r²SCAN+U run on rhombohedral CoPuF₆ (space group R3̄) finished: magnitude of the spin contribution to the cobalt magnetic moment in the presence of SOC = 2.65 μB, magnitude of the spin contribution to the plutonium magnetic moment in the presence of SOC = 3.35 μB, net spin magnetic moment including spin–orbit interaction = 0.84 μB per formula unit